r2SCAN meta-GGA run on NbOBr2 in P-1, gap: HSE06, wavelength: 589, thickness: 500 finished: theoretical Kane energy at the minimum direct band gap = 0.07 eV
r2SCAN meta-GGA run on TlLaSe4 in P4/n, gap: HSE06, wavelength: 589, thickness: 500 finished: theoretical Kane energy at the minimum direct band gap = 0.45 eV
r2SCAN meta-GGA run on AgMgF5 in C2/c finished: theoretical Kane energy at the minimum direct band gap = 0.00 eV
r2SCAN+rVV10 run on Na2CdTe2 in Ibam finished: theoretical Kane energy at the minimum direct band gap = 3.12 eV
r2SCAN meta-GGA run on ordered Mg0.5Cd0.5O in Fd-3m, gap: HSE06, wavelength: 589, thickness: 500 finished: theoretical Kane energy at the minimum direct band gap = 0.00 eV
r2SCAN meta-GGA run on BaTeS2 in P-42_1m, gap: HSE06, wavelength: 589, thickness: 500 finished: theoretical Kane energy at the minimum direct band gap = 0.00 eV
r2SCAN meta-GGA run on AgTiO(AsO4) in Pna2_1 finished: theoretical Kane energy at the minimum direct band gap = 0.02 eV
r2SCAN meta-GGA run on RbTi2N3 in P-3m1, gap: HSE06, wavelength: 589, thickness: 500 finished: theoretical Kane energy at the minimum direct band gap = 2.86 eV
r2SCAN meta-GGA run on ordered In0.25Ga0.75Se0.25S0.75 in P3m1 finished: theoretical Kane energy at the minimum direct band gap = 2.40 eV, theoretical absorption onset relative to the band gap = 0.46 eV
r2SCAN+rVV10 run on CaSnSiS4 in Pnma finished: theoretical Kane energy at the minimum direct band gap = 0.06 eV
r2SCAN meta-GGA run on Sr6Si2NH in I4/m, gap: HSE06, wavelength: 589, thickness: 500 finished: theoretical Kane energy at the minimum direct band gap = 2.95 eV
r2SCAN meta-GGA run on Li4Sr3Ti2N6 in C2/m finished: theoretical Kane energy at the minimum direct band gap = 0.29 eV
r2SCAN+rVV10 run on SrP in P-62m finished: theoretical Kane energy at the minimum direct band gap = 0.20 eV
r2SCAN meta-GGA run on KGa3 in I-4m2 finished: theoretical Kane energy at the minimum direct band gap = 0.29 eV, theoretical absorption onset relative to the band gap = 0.11 eV
r2SCAN meta-GGA run on NbReO6 in I4mm, gap: HSE06, wavelength: 589, thickness: 500 finished: theoretical Kane energy at the minimum direct band gap = 0.00 eV
r2SCAN+rVV10 run on AsPS3 in R3m finished: theoretical Kane energy at the minimum direct band gap = 1.65 eV